Relaxed structures from a DFT study of the ligand transfer F* + Ga(CH3)3 → CH3* + GaF(CH3)2, which hands CH3 to the added Al atom (originally bonded to 5 F) on α-AlF3(01-12) with one added AlF3 unit

They can include metastable forms and reference structures, such as a clean host or a free molecule. Learned potentials proposed many of the starting structures, and made any amorphous part.

A slab (Al49C3F147GaH9), relaxed in r2SCAN+rVV10 with the first 56 atoms held:
209
Lattice="13.872 0 0 0.5614 13.8607 0 0 0 30" pbc="T T F"
F 6.68 0.451 6
F 13.616 0.451 6.001
F 3.353 3.916 6
F 10.285 3.914 6.001
F 6.958 7.379 6.001
F 13.898 7.383 6
F 3.633 10.847 6
F 10.57 10.849 6
F 1.965 0.369 7.363
F 8.901 0.369 7.363
F 3.991 1.794 7.396
F 10.927 1.794 7.397
F 5.574 3.834 7.363
F 12.509 3.834 7.362
F 0.663 5.26 7.395
F 7.6 5.259 7.396
F 2.246 7.3 7.363
F 9.181 7.299 7.362
F 4.272 8.725 7.396
F 11.207 8.725 7.395
F 5.854 10.765 7.363
F 12.791 10.765 7.363
F 0.944 12.19 7.396
F 7.88 12.19 7.396
Al 0.153 0.141 7.579
Al 7.089 0.141 7.579
Al 3.762 3.606 7.579
Al 10.697 3.606 7.58
Al 0.434 7.072 7.579
Al 7.37 7.071 7.579
Al 4.042 10.536 7.579
Al 10.978 10.537 7.579
Al 3.605 0.18 7.966
Al 10.541 0.18 7.967
Al 0.277 3.646 7.966
Al 7.214 3.645 7.967
Al 3.886 7.111 7.966
Al 10.822 7.111 7.965
Al 0.559 10.576 7.966
Al 7.494 10.576 7.966
F 6.93 1.913 8.076
F 13.866 1.913 8.076
F 2.002 3.298 8.083
F 8.938 3.297 8.086
F 3.603 5.378 8.076
F 10.539 5.378 8.075
F 5.611 6.763 8.085
F 12.546 6.763 8.082
F 7.211 8.843 8.075
F 14.147 8.843 8.077
F 2.283 10.227 8.084
F 9.219 10.228 8.083
F 3.883 12.308 8.076
F 10.819 12.308 8.077
F 5.891 13.693 8.084
F 12.827 13.693 8.084
F 11.038 3.354 9.426
F 0.813 6.847 9.406
F 7.741 6.799 9.421
F 4.416 10.247 9.416
F 11.354 10.268 9.426
F 4.089 3.351 9.459
F 1.086 13.782 9.456
F 8.025 13.753 9.463
F 3.311 0.625 9.604
F 10.257 0.605 9.623
F 6.954 4.047 9.629
F 13.884 4.018 9.611
F 3.557 7.531 9.612
F 10.494 7.54 9.61
F 7.169 10.996 9.611
F 14.117 10.951 9.625
F 4.566 12.383 10.824
F 5.487 0.591 10.909
F 12.415 0.618 10.926
F 4.259 5.469 10.878
F 11.196 5.495 10.895
F 5.717 7.52 10.869
F 12.65 7.593 10.884
F 7.862 8.933 10.871
F 2.404 10.969 10.893
F 9.337 10.987 10.88
F 11.515 12.408 10.879
F 7.653 2.003 10.977
F 9.073 4.092 10.977
F 0.944 8.937 10.968
F 0.686 2.027 11.093
F 2.119 4.06 11.08
Al 0.528 7.216 11.126
Al 7.464 7.195 11.135
Al 4.156 10.656 11.126
Al 11.094 10.681 11.139
Al 0.286 0.257 11.218
Al 7.233 0.265 11.231
Al 3.903 3.724 11.215
Al 10.808 3.741 11.156
Al 3.765 0.258 11.305
Al 0.368 3.779 11.35
Al 4.001 7.189 11.341
Al 10.937 7.228 11.341
Al 7.622 10.662 11.331
Al 10.699 0.282 11.365
Al 7.358 3.734 11.393
F 13.936 5.546 11.431
Al 0.687 10.667 11.379
F 12.506 3.376 11.51
F 3.506 2.008 11.641
F 10.409 2.045 11.634
F 5.631 3.362 11.565
F 7.075 5.506 11.615
F 2.242 6.865 11.597
F 9.183 6.894 11.612
F 3.763 8.959 11.612
F 10.676 8.989 11.616
F 5.869 10.336 11.614
F 12.801 10.337 11.638
F 7.383 12.405 11.632
F 14.304 12.401 11.58
F 2.586 13.766 11.573
F 9.521 13.772 11.619
F 3.834 4.2 12.942
F 10.686 4.217 12.94
F 14.086 7.495 12.925
F 7.133 7.657 12.882
F 3.857 11.131 12.874
F 10.777 11.16 12.88
F 0.023 0.492 12.97
F 6.963 0.649 12.992
F 4.758 13.731 12.986
F 7.704 3.546 13.131
F 0.369 3.939 13.112
F 4.388 6.926 13.058
F 11.318 6.972 13.063
F 7.991 10.312 13.057
F 1.069 10.424 13.118
F 11.682 13.856 13.072
F 2.193 0.641 14.237
F 9.12 0.64 14.342
F 4.317 2.053 14.294
F 8.124 12.438 14.327
F 11.249 2.181 14.388
F 2.327 7.498 14.355
F 9.272 7.616 14.36
F 4.496 9.043 14.377
F 11.457 9.107 14.393
F 2.214 3.439 14.479
F 7.85 5.621 14.534
Al 7.535 7.338 14.53
Al 4.225 10.775 14.518
Al 11.195 10.846 14.524
F 5.982 10.979 14.523
F 12.94 11.046 14.479
Al 10.915 3.892 14.627
Al 0.6 7.322 14.6
F 1.283 12.505 14.599
Al 3.916 0.346 14.709
Al 0.443 0.4 14.728
Al 7.393 0.351 14.744
F 13.918 2.135 14.672
Al 3.971 3.787 14.7
F 5.713 4.1 14.653
Al 7.777 10.758 14.832
Al 10.844 0.427 14.89
Al 0.528 3.804 14.902
Al 4.092 7.278 14.876
Al 11.016 7.375 14.876
Al 7.473 3.839 15.006
F 0.859 5.598 15.024
Al 0.826 10.789 14.98
F 5.624 0.032 15.087
F 12.613 0.072 15.145
F 7.163 2.075 15.113
F 9.298 3.536 15.135
F 12.617 4.14 15.143
F 3.73 5.515 15.105
F 10.689 5.588 15.093
F 5.902 7.028 15.106
F 12.806 7.057 15.109
F 9.559 10.48 15.107
F 4.107 12.446 15.115
F 0.51 8.969 15.154
F 7.435 8.989 15.178
F 2.632 10.444 15.153
F 11.048 12.471 15.154
F 1.059 0.814 16.402
F 3.502 0.828 16.375
F 3.592 3.264 16.407
F 3.772 7.747 16.447
F 8.335 13.826 16.42
F 10.567 0.877 16.478
F 10.707 7.81 16.46
F 7.534 11.18 16.506
F 1.028 3.382 16.576
F 7.329 4.224 16.623
F 0.522 11.082 16.591
Al 2.301 2.064 17.047
H 10.126 10.989 17.837
Ga 8.142 12.542 17.89
H 10.639 12.7 17.854
H 5.699 13.122 17.862
C 9.942 11.973 18.273
C 6.449 13.061 18.651
C 2.369 1.977 18.959
H 5.973 0.183 19.117
H 2.197 0.956 19.31
H 3.344 2.291 19.338
H 10.114 11.901 19.347
H 1.617 2.612 19.433
H 6.111 12.35 19.404

A slab (Al49C3F147GaH9), relaxed in r2SCAN+rVV10 with the first 56 atoms held:
209
Lattice="13.872 0 0 0.5614 13.8607 0 0 0 30" pbc="T T F"
F 6.68 0.451 6
F 13.616 0.451 6.001
F 3.353 3.916 6
F 10.285 3.914 6.001
F 6.958 7.379 6.001
F 13.898 7.383 6
F 3.633 10.847 6
F 10.57 10.849 6
F 1.965 0.369 7.363
F 8.901 0.369 7.363
F 3.991 1.794 7.396
F 10.927 1.794 7.397
F 5.574 3.834 7.363
F 12.509 3.834 7.362
F 0.663 5.26 7.395
F 7.6 5.259 7.396
F 2.246 7.3 7.363
F 9.181 7.299 7.362
F 4.272 8.725 7.396
F 11.207 8.725 7.395
F 5.854 10.765 7.363
F 12.791 10.765 7.363
F 0.944 12.19 7.396
F 7.88 12.19 7.396
Al 0.153 0.141 7.579
Al 7.089 0.141 7.579
Al 3.762 3.606 7.579
Al 10.697 3.606 7.58
Al 0.434 7.072 7.579
Al 7.37 7.071 7.579
Al 4.042 10.536 7.579
Al 10.978 10.537 7.579
Al 3.605 0.18 7.966
Al 10.541 0.18 7.967
Al 0.277 3.646 7.966
Al 7.214 3.645 7.967
Al 3.886 7.111 7.966
Al 10.822 7.111 7.965
Al 0.559 10.576 7.966
Al 7.494 10.576 7.966
F 6.93 1.913 8.076
F 13.866 1.913 8.076
F 2.002 3.298 8.083
F 8.938 3.297 8.086
F 3.603 5.378 8.076
F 10.539 5.378 8.075
F 5.611 6.763 8.085
F 12.546 6.763 8.082
F 7.211 8.843 8.075
F 14.147 8.843 8.077
F 2.283 10.227 8.084
F 9.219 10.228 8.083
F 3.883 12.308 8.076
F 10.819 12.308 8.077
F 5.891 13.693 8.084
F 12.827 13.693 8.084
F 11.027 3.353 9.421
F 7.748 6.804 9.425
F 4.424 10.247 9.414
F 11.349 10.277 9.43
F 8.042 13.734 9.424
F 1.08 13.767 9.447
F 4.103 3.342 9.452
F 0.791 6.858 9.458
F 3.294 0.621 9.603
F 10.247 0.603 9.624
F 6.948 4.065 9.625
F 13.875 4.056 9.597
F 3.564 7.534 9.61
F 10.523 7.537 9.619
F 14.112 10.941 9.623
F 7.177 10.996 9.617
F 5.476 0.59 10.847
F 4.565 12.383 10.832
F 12.402 0.614 10.939
F 7.648 2.011 10.909
F 4.283 5.463 10.871
F 11.199 5.493 10.902
F 5.731 7.521 10.859
F 7.869 8.944 10.899
F 2.408 10.966 10.866
F 9.334 11.001 10.884
F 11.495 12.417 10.895
F 0.688 2.007 10.997
F 2.132 4.044 11.039
F 9.07 4.093 10.982
F 12.668 7.578 10.968
F 0.948 8.929 11.021
Al 7.223 0.275 11.141
Al 7.475 7.199 11.14
Al 4.154 10.652 11.124
Al 11.091 10.681 11.148
Al 0.284 0.257 11.207
Al 3.905 3.723 11.203
Al 10.811 3.744 11.152
Al 0.544 7.199 11.237
Al 3.759 0.255 11.301
Al 0.375 3.754 11.312
Al 4.016 7.186 11.326
Al 10.688 0.288 11.369
Al 7.356 3.738 11.381
Al 10.95 7.228 11.364
Al 0.688 10.668 11.367
Al 7.624 10.676 11.353
F 12.503 3.361 11.474
F 13.965 5.51 11.505
F 3.517 2.004 11.644
F 10.396 2.047 11.631
F 5.634 3.354 11.564
F 7.081 5.503 11.627
F 2.282 6.844 11.612
F 9.188 6.892 11.612
F 3.78 8.954 11.616
F 10.674 8.991 11.619
F 5.87 10.35 11.617
F 12.799 10.35 11.636
F 7.379 12.439 11.621
F 14.301 12.411 11.562
F 2.587 13.766 11.582
F 9.491 13.803 11.623
F 6.894 0.738 12.889
F 3.83 4.2 12.936
F 10.687 4.201 12.935
F 7.138 7.653 12.886
F 3.839 11.113 12.873
F 10.761 11.156 12.887
F 0.032 0.528 12.961
F 0.412 3.711 13.049
F 4.444 6.93 13.045
F 0.311 7.446 13.037
F 4.792 13.737 12.987
F 11.061 0.01 13.093
F 7.689 3.49 13.129
F 11.301 6.973 13.086
F 7.996 10.399 13.084
F 1.106 10.498 13.085
F 2.206 0.646 14.231
F 4.364 2.037 14.282
F 9.056 0.634 14.433
F 11.225 2.165 14.403
F 2.413 7.558 14.382
F 9.283 7.605 14.391
F 11.46 9.117 14.45
F 5.974 11.011 14.425
F 12.918 11.115 14.415
F 8.133 12.534 14.428
Al 7.32 0.412 14.532
F 2.242 3.342 14.472
F 7.842 5.61 14.502
Al 7.554 7.343 14.533
F 4.524 9.042 14.484
Al 4.233 10.79 14.518
Al 11.18 10.849 14.534
Al 10.921 3.889 14.622
F 5.723 4.073 14.641
F 1.304 12.522 14.571
Al 3.919 0.348 14.715
Al 0.447 0.397 14.727
F 13.88 2.104 14.739
Al 3.974 3.768 14.684
Al 0.542 3.77 14.841
F 0.892 5.496 14.751
Al 0.668 7.311 14.832
Al 4.121 7.26 14.821
Al 10.851 0.412 14.921
Al 11.048 7.362 14.911
Al 0.802 10.811 14.917
Al 7.75 10.784 14.915
Al 7.483 3.847 15
F 0.447 9.064 14.992
F 12.612 0.047 15.144
F 5.672 0.065 15.122
F 9.287 3.524 15.114
F 12.628 4.133 15.08
F 3.746 5.509 15.099
F 10.677 5.565 15.106
F 5.909 7.008 15.119
F 12.8 7.02 15.123
F 9.543 10.503 15.11
F 4.128 12.464 15.117
F 7.183 2.03 15.194
F 7.412 8.984 15.153
F 2.638 10.464 15.155
F 11.03 12.48 15.172
F 1.086 0.796 16.404
F 3.521 0.848 16.37
F 3.623 3.272 16.397
F 10.536 0.883 16.491
F 1.049 3.399 16.543
F 1.102 7.201 16.55
F 3.849 7.654 16.504
F 10.7 7.762 16.494
F 0.5 11.117 16.534
F 7.431 11.2 16.498
F 7.322 4.237 16.612
Al 2.302 2.077 17.033
H 1.82 9.899 17.834
Ga 2.469 7.452 17.965
H 3.634 5.217 18.111
H 1.889 5.035 18.356
C 2.757 5.651 18.591
C 2.28 9.26 18.587
C 2.358 2.007 18.947
H 3.262 9.657 18.85
H 2.38 0.973 19.299
H 3.248 2.503 19.339
H 1.491 2.485 19.406
H 1.656 9.286 19.481
H 2.909 5.633 19.67

A slab (Al49CF146H3), relaxed in r2SCAN+rVV10 with the first 56 atoms held:
199
Lattice="13.872 0 0 0.5614 13.8607 0 0 0 30" pbc="T T F"
F 6.68 0.451 6
F 13.616 0.451 6.001
F 3.353 3.916 6
F 10.285 3.914 6.001
F 6.958 7.379 6.001
F 13.898 7.383 6
F 3.633 10.847 6
F 10.57 10.849 6
F 1.965 0.369 7.363
F 8.901 0.369 7.363
F 3.991 1.794 7.396
F 10.927 1.794 7.397
F 5.574 3.834 7.363
F 12.509 3.834 7.362
F 0.663 5.26 7.395
F 7.6 5.259 7.396
F 2.246 7.3 7.363
F 9.181 7.299 7.362
F 4.272 8.725 7.396
F 11.207 8.725 7.395
F 5.854 10.765 7.363
F 12.791 10.765 7.363
F 0.944 12.19 7.396
F 7.88 12.19 7.396
Al 0.153 0.141 7.579
Al 7.089 0.141 7.579
Al 3.762 3.606 7.579
Al 10.697 3.606 7.58
Al 0.434 7.072 7.579
Al 7.37 7.071 7.579
Al 4.042 10.536 7.579
Al 10.978 10.537 7.579
Al 3.605 0.18 7.966
Al 10.541 0.18 7.967
Al 0.277 3.646 7.966
Al 7.214 3.645 7.967
Al 3.886 7.111 7.966
Al 10.822 7.111 7.965
Al 0.559 10.576 7.966
Al 7.494 10.576 7.966
F 6.93 1.913 8.076
F 13.866 1.913 8.076
F 2.002 3.298 8.083
F 8.938 3.297 8.086
F 3.603 5.378 8.076
F 10.539 5.378 8.075
F 5.611 6.763 8.085
F 12.546 6.763 8.082
F 7.211 8.843 8.075
F 14.147 8.843 8.077
F 2.283 10.227 8.084
F 9.219 10.228 8.083
F 3.883 12.308 8.076
F 10.819 12.308 8.077
F 5.891 13.693 8.084
F 12.827 13.693 8.084
F 11.034 3.353 9.426
F 0.812 6.846 9.406
F 7.741 6.805 9.428
F 4.417 10.25 9.418
F 11.349 10.275 9.431
F 8.043 13.734 9.424
F 4.088 3.347 9.459
F 1.082 13.784 9.462
F 3.294 0.619 9.604
F 10.252 0.602 9.624
F 13.892 4.012 9.613
F 6.957 4.063 9.626
F 3.562 7.528 9.613
F 10.497 7.538 9.612
F 14.118 10.949 9.625
F 7.182 10.992 9.619
F 5.478 0.588 10.847
F 4.564 12.383 10.83
F 12.409 0.613 10.941
F 7.656 2.008 10.911
F 4.263 5.462 10.88
F 11.199 5.492 10.895
F 5.721 7.515 10.871
F 12.652 7.59 10.886
F 7.867 8.94 10.902
F 2.403 10.965 10.892
F 9.338 10.998 10.895
F 11.502 12.413 10.893
F 9.075 4.091 10.991
F 0.947 8.934 10.968
Al 7.225 0.273 11.143
F 0.688 2.021 11.102
F 2.124 4.053 11.094
Al 0.53 7.213 11.129
Al 7.467 7.197 11.146
Al 4.155 10.653 11.133
Al 11.093 10.679 11.15
Al 0.285 0.252 11.226
Al 3.907 3.72 11.216
Al 10.813 3.742 11.158
Al 3.762 0.253 11.304
Al 4.005 7.185 11.344
Al 10.94 7.227 11.345
Al 10.692 0.284 11.369
Al 7.359 3.733 11.387
Al 0.371 3.775 11.354
F 13.939 5.541 11.43
Al 0.688 10.662 11.381
Al 7.625 10.671 11.359
F 12.508 3.367 11.503
F 3.515 2.001 11.642
F 10.403 2.045 11.633
F 5.638 3.345 11.551
F 7.079 5.498 11.628
F 2.246 6.859 11.594
F 9.186 6.888 11.611
F 3.768 8.955 11.612
F 10.675 8.987 11.617
F 5.871 10.346 11.618
F 12.802 10.336 11.633
F 7.381 12.436 11.621
F 14.304 12.398 11.579
F 2.587 13.763 11.586
F 9.497 13.798 11.62
F 6.897 0.733 12.889
F 3.862 4.184 12.946
F 10.699 4.203 12.942
F 14.09 7.488 12.926
F 7.136 7.647 12.888
F 3.846 11.126 12.876
F 10.792 11.154 12.893
F 13.888 0.482 12.978
F 4.793 13.74 12.99
F 11.073 0.006 13.089
F 7.686 3.487 13.134
F 0.361 3.935 13.115
F 4.395 6.921 13.058
F 11.319 6.964 13.063
F 1.063 10.42 13.119
F 8.001 10.395 13.088
F 2.199 0.627 14.235
F 4.326 2.035 14.298
F 2.333 7.481 14.341
F 9.062 0.623 14.408
F 11.237 2.163 14.395
F 9.273 7.589 14.369
F 4.503 9.035 14.389
F 11.446 9.094 14.404
F 5.982 10.996 14.446
F 8.136 12.527 14.425
Al 7.324 0.404 14.533
F 2.22 3.433 14.465
F 7.838 5.602 14.514
Al 7.533 7.334 14.541
Al 4.242 10.769 14.52
Al 11.186 10.833 14.545
F 12.936 11.027 14.498
Al 10.924 3.88 14.631
Al 0.607 7.313 14.603
F 1.276 12.5 14.598
Al 3.914 0.336 14.725
Al 0.447 0.392 14.737
F 13.927 2.126 14.669
Al 3.972 3.774 14.707
F 5.726 4.047 14.675
Al 10.848 0.411 14.916
Al 0.536 3.796 14.906
Al 4.096 7.271 14.88
Al 11.017 7.362 14.885
Al 7.756 10.777 14.928
Al 7.486 3.838 15.017
F 0.865 5.588 15.025
Al 0.831 10.779 14.988
F 5.672 0.066 15.118
F 9.296 3.519 15.114
F 12.621 4.121 15.149
F 3.747 5.5 15.099
F 10.692 5.568 15.09
F 5.901 7.008 15.111
F 12.812 7.046 15.103
F 2.641 10.452 15.145
F 9.555 10.493 15.114
F 4.132 12.45 15.112
F 12.611 0.075 15.161
F 7.199 2.018 15.197
F 0.525 8.96 15.156
F 7.427 8.979 15.16
F 11.054 12.472 15.159
F 1.067 0.804 16.403
F 3.509 0.822 16.382
F 3.591 3.253 16.405
F 3.748 7.725 16.446
F 10.508 0.882 16.479
F 10.713 7.767 16.471
F 7.463 11.213 16.507
F 1.037 3.372 16.573
F 7.357 4.215 16.63
F 0.535 11.079 16.596
Al 2.304 2.054 17.066
C 2.361 1.986 18.976
H 2.188 0.971 19.341
H 3.333 2.306 19.356
H 1.607 2.628 19.436
